Calculated properties

We ran harmonic transition-state theory on rev-vdW-DF2 on the elementary step SiH4* → SiH3* + H* on the Si termination of CoSi2(111) at 5.4 nm⁻² Co precoverage (1.12 nm² of surface per periodic cell) (remark: this method missed its lab check on clean surfaces' barriers; an adsorbed state may be short-lived; it may split as it lands; no saddle was found on the path) and found that its log10 of the forward rate constant in s⁻¹ (200 °C) is 12.6, its log10 of the forward rate constant in s⁻¹ (300 °C) is 12.8 and its log10 of the forward rate constant in s⁻¹ (400 °C) is 13.0.
When a substitutional Sn atom next to a C interstitial (Sn_Si–C_i) in Si-I (total magnetization (μB): 1 for q = +1, 0 for q = 0) is calculated with DD-r2SCAN (remark: such values missed their lab check), the emission width at 0 K (electron capture at charge +1) is 0.13 eV and the emission width at 0 K (hole capture at charge 0) is 0.12 eV.
We ran r2SCAN with a full core hole on an O atom (neighbours In at 2.16 Å (which has 6 O), In at 2.16 Å (6 O), In at 2.23 Å (6 O), In at 2.24 Å (6 O)) in amorphous phase of In-Ga-Zn-O with 4:1:1 cation stoichiometry (non-defective cell, melt-quench realization 7, spectrum broadened by 1 eV, photon energies calibrated using the experimental ZnO peak) (remark: not checked against measurements; a learned potential made the glass) and found that its peak cross-section of the O K-edge absorption (1st of 2 peaks) is 0.98 Mb and its peak cross-section of the O K-edge absorption (2nd of 2 peaks) is 0.86 Mb.
When a Ga atom (bonded to 4 O; 3.97 Å from the defect) at an O vacancy (charge 0; the missing O was bonded to 1 Ga and 3 Zn; nearest metals Ga at 1.6 Å, Zn at 1.6 Å, Zn at 2.1 Å, Zn at 2.4 Å and Ga at 3.4 Å) in amorphous In-Ga-Zn oxide (In:Ga:Zn = 1:3:6) is calculated with r²SCAN (remark: such values missed their lab check; a learned potential made the glass), the quadrupole coupling C_Q of ⁷¹Ga is 25.5 MHz and the field-gradient asymmetry η is 0.35.
We ran rev-vdW-DF2 on an ordered monolayer of the alcohol C8H18O (R-OH → RO* + ½ H2, R = octyl) on bare Rh(111) surface (Γ = 5.36 molecules nm⁻², 1/cell) (remark: this kind of calculation missed its lab check; such changes were mostly too negative) and found that its change in work function on coating is -1.66 eV.
When an O atom (of a hydroxyl; neighbours Ga at 1.90 Å (which has 5 O), Zn at 2.10 Å (4 O), Zn at 2.13 Å (4 O); H at 0.993 Å; 0.99 Å from the defect) at interstitial H (charge +1; as a hydroxyl; nearest metals Ga at 2.3 Å, Zn at 2.4 Å, Zn at 2.5 Å, Zn at 2.5 Å and Ga at 2.9 Å) in a-InGaZnO4 (low density, 5.53 g/cc) is calculated with r²SCAN (remark: not checked against measurements; a learned potential made the glass; without the cell's charged background, about 0.2 eV higher per unit of positive charge; with the core hole its sign may differ), the initial-state O 1s binding-energy shift (relative to its element's mean in the defect-free film) is 0.98 eV and the initial-state O 1s binding-energy shift (relative to the same atom without the defect) is 1.45 eV.
We ran r²SCAN on a Cr interstitial (Cr_i) in CaF2 (Fm-3m, No. 225) (remark: a lower state may be missing) and found that its unpaired electrons (charge +4) is 2, its unpaired electrons (charge +3) is 3, its unpaired electrons (charge +2) is 4, its unpaired electrons (charge +1) is 5, its unpaired electrons (charge -1) is 5 and its unpaired electrons (charge -3) is 3.
When bulk AlAs (F-43m) in which 3.12% of the aluminum sites are occupied by magnesium (impurity density 6.8×10²⁰ cm⁻³) (periodic dopants in the neutral charge state, lattice vectors of the r2SCAN-relaxed undoped host, spin-orbit effects omitted) is calculated with HSE06 on r2SCAN geometries (remark: not checked against measurements), the Fermi level below the valence band edge (undoped host with as many holes in rigid bands) is 0.150 eV and the density of states at the Fermi level (undoped host with as many holes in rigid bands) is 6.7e+21 per eV per cm³.
We ran r2SCAN+rVV10 on the band of the antisymmetric C-H stretch of CH3 bonded to In (4 modes per cell) at the reacting site after the step O-H* + InMe3 → O-InMe2* + CH4 on OH-covered monoclinic HfO2(-111) (2.3 terminal OH nm⁻², 2.3 bridging OH nm⁻²) (cell covering 1.3 square nanometres) (remark: such values missed their lab check in r2SCAN+rVV10; noisy force constants; the product may have lower forms) and found that its harmonic wavenumber (intensity-weighted mean) is 3108 cm-1, its anharmonic wavenumber (Morse estimate) is 2980 cm-1 and its harmonic wavenumber with D in place of H is 2297 cm-1.
When gaseous CF3Cl (name: chlorotrifluoromethane) is calculated with binary-encounter-Bethe (BEB) theory on G0W0 levels//ωB97X-D3(BJ) (remark: not checked against measurements), the total electron-impact ionization cross section at 200 eV is 6.93 Å², the total electron-impact ionization cross section at 500 eV is 4.46 Å² and the total electron-impact ionization cross section at 1000 eV is 2.81 Å².
When Si–Si bond cleavage in the silicon cluster model SiH3-SiH3 by HF in water (6 extra explicit H2O, [etchant] = 1 M, associative alternative to the lowest pathway found) is calculated with LC-ωPBE-D3(BJ)/SMD//B3LYP-D4 (remark: this method missed its lab check; rough, as a constrained structure stands in for a saddle), the Gibbs energy barrier at 25 °C (largest rise from the reactants or any minimum reached first) is 130.9 kJ/mol.
When the reaction NH* + O* → OH* + N* on Sc/Si-terminated ScSi(010) (axes c < a < b) is calculated with r2SCAN+rVV10//rev-vdW-DF2 (remark: not checked against measurements), the reaction energy (each species adsorbed separately) is 0.09 eV.
We ran G0W0@ωB97X-D3(BJ)//ωB97X-D3(BJ) on gaseous BFBr2 (name: dibromofluoroborane) and found that its binding energy of occupied level 1 (counted from the highest, with levels of like energy grouped) is 11.1 eV, its binding energy of occupied level 2 (counted from the highest, with levels of like energy grouped) is 11.4 eV, its binding energy of occupied level 3 (counted from the highest, with levels of like energy grouped) is 12.1 eV, its binding energy of occupied level 4 (counted from the highest, with levels of like energy grouped) is 12.4 eV, its binding energy of occupied level 5 (counted from the highest, with levels of like energy grouped) is 13.3 eV and its binding energy of occupied level 6 (counted from the highest, with levels of like energy grouped) is 16.0 eV.
We ran harmonic transition-state theory on r2SCAN+rVV10//rev-vdW-DF2 on the reaction SiH3CH3* → SiH2CH3* + H* on Si-terminated NbSi2(10-12) precovered with 16.3 F per nm² (1.53 nm² cell) (remark: the same calculation in rev-vdW-DF2 missed its lab check on clean surfaces' barriers; the layer has a lower arrangement that the search missed; the surface itself rearranges; the layer rearranges into a higher form than its reference, and a lower one may exist; may include a further rebuilding of the surface) and found that its log10 of the reaction probability per collision from the gas (300 °C, if the layer doesn't block it) is -15.0.
When an extra Mo atom in amorphous SiO2 of ordinary density, built by bond switching (charge 0, mean over cells' lowest sites) is calculated with r²SCAN (remark: the glass is a bond-switching model), the Bader charge of Mo is 0.99 e and the net spin moment is 4 μB.
We ran rev-vdW-DF2 on the reaction Ni(dmap)2* → Ni(dmap)* + dmap* on Ni/Si-terminated NiSi(111) precovered with 2.6 H per nm² (1.54 nm² cell, dmap: 1-dimethylamino-2-propoxide) and found that its Ni-O distance in the transition state (breaking bond) is 2.73 Å, its magnitude of the transition state's imaginary frequency (rigid slab) is 83 cm-1, its net Bader charge on the adsorbate in the transition state is -1.70 e and its zero-point correction to the forward barrier is -0.02 eV.
We ran r²SCAN on a selenium divacancy (V_Se–V_Se) in cubic ZnSe (lowest-energy structure taken separately for each charge) (remark: the pair may not be bound; not checked against measurements) and found that its relaxation volume (charge +4, Fermi level at the valence band top) is 56.2 Å³, its relaxation volume (charge +4, Fermi level at the conduction band bottom) is 98.3 Å³, its slope of the formation energy with tensile biaxial strain in the (001) plane (charge +4, Fermi level at the valence band top, minimum over orientations) is -191 meV/%, its slope of the formation energy with tensile biaxial strain in the (001) plane (charge +4, Fermi level at the valence band top, maximum over orientations) is -186 meV/%, its slope of the formation energy with tensile strain under uniaxial stress along [110] (charge +4, Fermi level at the valence band top, minimum over orientations) is -100 meV/% and its slope of the formation energy with tensile strain under uniaxial stress along [110] (charge +4, Fermi level at the valence band top, maximum over orientations) is -87 meV/%.
When the band of the Mo-Cl stretch of Cl bonded to Mo (one mode per cell) at the reacting site after the step MoO2Cl2 → MoO2Cl* + Cl* on clean (-111) facet of m-ZrO2 (cell covering 1.3 square nanometres) is calculated with GGA-PBEsol (remark: not checked against measurements; the product may have lower forms), the infrared intensity (per cell, field normal to the surface) is 36 km/mol.
We ran HSE on a substitutional B impurity at the Mg site next to a substitutional Li impurity at the Mg site (B_Mg–Li_Mg) in MgO (Fm-3m, No. 225) (charge -1, spin 1/2, about Cs symmetry, nucleus: O with 1 B at 1.51 Å, 4 Mg at 2.07 to 2.33 Å and 1 Li at 2.13 Å, 1.51 Å from the atom with the most spin, mean of 2 alike) and found that its principal ¹⁷O hyperfine value (smallest in size) is -54.2 MHz, its principal ¹⁷O hyperfine value (middle in size) is -54.8 MHz, its principal ¹⁷O hyperfine value (largest in size) is -75.6 MHz and its core-polarization part of the isotropic ¹⁷O hyperfine coupling is 3.67 MHz.
We ran r2SCAN with HSE06 band edges on Er on Hf's site in HfSiO4 (I41/amd) (remark: a further charge may be stable; this method missed its lab check) and found that its highest stable charge is 0.00 e and its lowest stable charge is -1 e.
We ran ωB97M-V//ωB97X-D3(BJ) on gaseous Co(acac)(C4H6) (name: (acetylacetonato)(butadiene)cobalt) (remark: a ground state's spin is unsure) and found that its C 2p share of the extra electron's orbital in the relaxed anion is 76 %, its Co 3d share of the extra electron's orbital in the relaxed anion is 7 %, its Co 4s share of the extra electron's orbital in the relaxed anion is 7 % and its root-mean-square radius of the extra electron's orbital in the relaxed anion is 2.0 Å.
When gaseous HfMe (name: methylhafnium) is calculated with binary-encounter-Bethe (BEB) theory on G0W0 levels//ωB97X-D3(BJ) (remark: not checked against measurements), the total electron-impact ionization cross section at 50 eV is 10.8 Å², the total electron-impact ionization cross section at 70 eV is 10.5 Å², the total electron-impact ionization cross section at 100 eV is 9.64 Å², the total electron-impact ionization cross section at 200 eV is 7.12 Å², the total electron-impact ionization cross section at 500 eV is 3.99 Å² and the total electron-impact ionization cross section at 1000 eV is 2.37 Å².
When the reaction H2O(g) → OH* + H* (dissociative adsorption; OH goes to the In atom and H to the P atom) at two bonded surface atoms (bare In and bare P) on bare InP(111)A(2×2) slab (cell cross-section 1.80 nm² parallel to the surface) is calculated with RPBE//r2SCAN+rVV10 (remark: not checked against measurements), the adsorption energy before reaction (negative if bound) is -0.16 eV and the reaction energy (from the separated reactants to the product) is 0.03 eV.
We ran ωB97M-V//ωB97X-D3(BJ) on gaseous Si(OMe)3(Me-amd) (name: (N,N'-dimethylacetamidinato)trimethoxysilane) (remark: not checked against measurements) and found that its vertical ionization energy is 8.08 eV and its adiabatic ionization energy is 7.56 eV.
When a single Ga adatom on monolayer 1T-HfS2 is calculated with GGA-PBEsol (remark: the same calculation in r2SCAN+rVV10 missed its lab check on barriers), the hopping diffusion barrier in the easiest direction is 0.170 eV.
We ran PBEsol ΔSCF on r2SCAN+rVV10 geometries on a C atom (in a molecule with no bond to the surface; bonded to 3 H and C) of intact adsorbed BuOH on β-Si3N4(0001) surface with 6.0 NH2 and 6.0 NH groups per nm² (θ = 0.67 nm⁻²) (remark: not checked against measurements) and found that its core-level C 1s binding-energy shift (relative to C bonded to 3 H and C in gaseous BuOH) is -1.29 eV.
We ran rev-vdW-DF2 on the band of the bend of OH bonded to Si (mixed with the Si-O stretch of OH bonded to Si; the 3rd highest in wavenumber of 3 such; one mode per cell) at the reacting site after the step O-H* + SiMe2(NMe2)2 → O-SiMe(NMe2)2* + CH4 on (101)-oriented alpha-cristobalite SiO2 with 4.9 Q3 Si-OH surface sites per nm² (cell covering 1.6 square nanometres) (remark: not checked against measurements; the product may have lower forms) and found that its infrared intensity (per cell, field normal to the surface) is 110 km/mol.
When the O atom (of those within 4 Å) whose 1s level changes most at interstitial H (charge -1) in a-Ga-Zn-O (cation ratio Ga:Zn = 1:2) is calculated with r2SCAN ΔSCF (remark: not checked against measurements; a learned potential made the glass; some sites include a lasting rearrangement of the glass; most sites probably have a lower form), the scatter (1σ) of the core-level O 1s binding-energy shift (over 29 sites) is 0.43 eV.
When the gas-phase reaction MoOClI3 + HI → MoOI4 + HCl is calculated with transition-state theory with Eckart tunneling on ωB97M-V//ωB97X-D3(BJ) (remark: this method missed its lab check on rates; part of the path wasn't followed, so the barrier may be higher), the log10 of the rate constant in cm³ molecule⁻¹ s⁻¹ (100 °C, high-pressure limit) is -20.6, the log10 of the rate constant in cm³ molecule⁻¹ s⁻¹ (200 °C, high-pressure limit) is -19.2, the log10 of the rate constant in cm³ molecule⁻¹ s⁻¹ (300 °C, high-pressure limit) is -18.3 and the log10 of the rate constant in cm³ molecule⁻¹ s⁻¹ (400 °C, high-pressure limit) is -17.7.
We ran HSE on N substituting for O near the SiO2/Al0.25Ga0.75N interfaces on both polar faces (2.1 Angstrom into the amorphous SiO2 layer from interface 2, the N-face (000-1) Al0.25Ga0.75N/SiO2 interface, site bonded to 1 Ga, 1 Si) (remark: one site in one model; this method missed its lab check) and found that its isotropic N-14 hyperfine coupling of the atom with the most spin (charge state +2) is 44.5 MHz.
When the ligand transfer F* + Ga(NMe2)3 → NMe2* + GaF(NMe2)2, which hands NMe2 to a top Al atom (originally bonded to 3 O and 3 F) on F-terminated α-Al2O3(0001) (15.3 F/nm²) (simulation cell with a 1.37 nm² cross-section parallel to the surface) is calculated with rev-vdW-DF2//r2SCAN+rVV10 (remark: r2SCAN+rVV10 missed its lab check on barriers; a surface atom is also pulled from its site; no saddle was found; the product has a lower form), the activation barrier (from the adsorbed state) is 2.96 eV and the overall barrier (largest rise from any state to a later one, desorption included) is 2.96 eV.
When the gas-phase reaction MoCl3F + HF → MoCl2F2 + HCl is calculated with PBE0-D3(BJ)//ωB97X-D3(BJ) (remark: the same calculation in ωB97M-V missed its lab check on transition metals' reaction enthalpies), the reaction enthalpy at 298 K is 18.4 kJ/mol.